First-principles data

Within r2SCAN+rVV10, amorphous Si₅₃C₃₃H₁₄ (2.418 g/cc) (remark: a learned potential made the glass) is found to have a tensile modulus of 158 GPa, an average bond distance of 2.017 Å, an energy of formation ΔE_f of 0.194 eV per atom and a P of -2.0 GPa.
amorphous (Ta₂O₅)₀.₄₀₈(ZnO)₀.₄₃₇(TiO₂)₀.₁₅₅ was studied in r2SCAN with HSE06's shift (remark: a learned potential made the glass), where its theoretical E_Tauc equals 4.55 eV and its optical constant n at 633 nm equals 2.131.
amorphous Fe₇₄Ta₅B₂₁ (at.%) was studied in r2SCAN (remark: a learned potential made the glass), where its ρ equals 8.122 g/cm³, its average bond distance equals 2.482 Å and its energy of formation ΔE_f equals 0.0128 eV per atom.
amorphous Ge39Si11Sb6Te44 was studied in r2SCAN with HSE06's shift (remark: a learned potential made the glass; this method failed a lab check: Tauc gap, between like materials), where its theoretical E_Tauc equals 0.495 eV.
amorphous Al₀.₈Si₀.₂O₀.₉N₀.₄₆ was studied in r2SCAN (remark: a learned potential made the glass), where its static dielectric constant equals 8.54.
amorphous (HfO₂)₀.₅₆₆(Al₂O₃)₀.₁₅₆(TiO₂)₀.₂₇₇ was studied in r2SCAN with HSE06's shift (remark: a learned potential made the glass), where its theoretical E_Tauc equals 4.29 eV and its optical constant n at 633 nm equals 2.067.
Within r2SCAN, amorphous In84Sn16 oxide (remark: a learned potential made the glass) is found to have a static dielectric constant of 16.5.
Within r2SCAN+rVV10, amorphous (SnO₂)₀.₇₉₅(Al₂O₃)₀.₁₅₁(In₂O₃)₀.₀₅₄ (remark: a learned potential made the glass) is found to have a ρ of 5.970 g/cm³, a tensile modulus of 133 GPa, a mean cation coordination number of 5.58, an average bond distance of 2.026 Å and an energy of formation ΔE_f of -2.06 eV per atom.
Within r2SCAN+rVV10, amorphous (Al₂O₃)₀.₅₅(TiO₂)₀.₂₀₂(ZrO₂)₀.₁₅₅(SiO₂)₀.₀₉₃ (remark: a learned potential made the glass) is found to have a ρ of 3.527 g/cm³, a tensile modulus of 146 GPa, a mean cation coordination number of 4.90, an average bond distance of 1.867 Å and an energy of formation ΔE_f of -3.26 eV per atom.
Within r2SCAN+rVV10, amorphous Ge22Te62Se16 (remark: a learned potential made the glass) is found to have a ρ of 5.231 g/cm³, a tensile modulus of 19.2 GPa, an average coordination number Z of 2.53, an average bond distance of 2.633 Å and an energy of formation ΔE_f of 0.0173 eV per atom.
Within r2SCAN+rVV10, amorphous As50Te36Se14 (remark: a learned potential made the glass) is found to have a ρ of 5.113 g/cm³, a tensile modulus of 19.1 GPa, an average coordination number Z of 2.53, an average bond distance of 2.572 Å and an energy of formation ΔE_f of 0.0817 eV per atom.
Within r2SCAN with HSE06's shift, amorphous (HfO₂)₀.₅₃(SrO)₀.₄₇ (remark: a learned potential made the glass) is found to have a theoretical E_Tauc of 5.35 eV and an optical constant n at 633 nm of 1.910.
amorphous Si₀.₆₈Al₀.₂₆Ca₀.₀₆O₀.₈₁N₀.₆₆ was studied in r2SCAN (remark: a learned potential made the glass), where its static dielectric constant equals 7.36.
amorphous (ZnO)₀.₇₄(GeO₂)₀.₂₆ was studied in r2SCAN+rVV10 (remark: a learned potential made the glass), where its ρ equals 5.169 g/cm³, its tensile modulus equals 84.9 GPa, its mean cation coordination number equals 4.23, its average bond distance equals 1.932 Å and its energy of formation ΔE_f equals -1.63 eV per atom.
Within r2SCAN+rVV10, amorphous (Al₂O₃)₀.₄₈₈(SiO₂)₀.₄(B₂O₃)₀.₁₁₂ (remark: a learned potential made the glass) is found to have a ρ of 2.719 g/cm³, a tensile modulus of 106 GPa, a mean cation coordination number of 4.18, an average bond distance of 1.718 Å and an energy of formation ΔE_f of -3.02 eV per atom.
Within r2SCAN+rVV10, amorphous Si₆₃H₃₇ (2.173 g/cc) (remark: a learned potential made the glass) is found to have a tensile modulus of 83.5 GPa, an average coordination number Z of 4.01, an average bond distance of 2.312 Å, an energy of formation ΔE_f of 0.214 eV per atom and a P of 6.3 GPa.
amorphous SiO₂–TiO₂ (81 mol% SiO₂, 19 mol% TiO₂) was studied in r2SCAN+rVV10 (remark: a learned potential made the glass), where its ρ equals 2.448 g/cm³, its tensile modulus equals 63.3 GPa, its mean cation coordination number equals 4.08, its average bond distance equals 1.664 Å and its energy of formation ΔE_f equals -3.02 eV per atom.
Within r2SCAN+rVV10, amorphous (In₂O₃)₀.₄₁₉(Al₂O₃)₀.₁₉₄(SnO₂)₀.₃₈₇ (remark: a learned potential made the glass) is found to have a ρ of 6.086 g/cm³, a tensile modulus of 118 GPa, a mean cation coordination number of 5.40, an average bond distance of 2.062 Å and an energy of formation ΔE_f of -2.10 eV per atom.
amorphous Co64Ta20Hf16 was studied in r2SCAN (remark: a learned potential made the glass), where its ρ equals 12.42 g/cm³, its average coordination number Z equals 12.3, its average bond distance equals 2.692 Å and its energy of formation ΔE_f equals -0.0418 eV per atom.
Within r2SCAN with HSE06's shift, amorphous (Al₂O₃)₀.₅₃₅(SiO₂)₀.₄₂₅(P₂O₅)₀.₀₃₉ (remark: a learned potential made the glass) is found to have a theoretical E_Tauc of 6.03 eV and an optical constant n at 633 nm of 1.586.
Within r2SCAN, amorphous Ge₃₀As₂₅Se₄₅ (at.%) (remark: a learned potential made the glass) is found to have a static dielectric constant of 11.7.
Within r2SCAN, amorphous ZrO₂–SiO₂–HfO₂ (49 mol% ZrO₂, 35 mol% SiO₂, 16 mol% HfO₂) (remark: a learned potential made the glass) is found to have a static dielectric constant of 14.2.
Within r2SCAN with HSE06's shift, amorphous As₄₈Te₅₂ (at.%) (remark: a learned potential made the glass; this method failed a lab check: Tauc gap, between like materials) is found to have a theoretical E_Tauc of 0.656 eV.
Within r2SCAN+rVV10, amorphous (B₂O₃)₀.₄₄₉(BaO)₀.₄₇₈(ZrO₂)₀.₀₇₂ (remark: a learned potential made the glass) is found to have an average bond distance of 2.218 Å and an energy of formation ΔE_f of -2.89 eV per atom.